Calculated properties

crystal; symmetry; system; method; DOS within ~0.4 eV of E_F [states/eV per atom]; spin polarization near the Fermi level [%]
NbNi2; Fd-3m; Ti substituting for Nb, 1 in 8; HSE06; 0.686; -1.15